Formula & Symmetry & Theory & Result \\
\hline
CaGe₄O₉ & C2, #5 & r2SCAN & lowest zone-center optical phonon frequency (negative if imaginary) 102.0 cm^-1; mean clamped-ion dielectric constant 3.275; n_avg (long-wavelength limit, mean over directions) 1.810 \\
GaW₂ & I4/mcm, #140 & PBEsol & lowest zone-center optical phonon frequency (negative if imaginary) 89.44 cm^-1 \\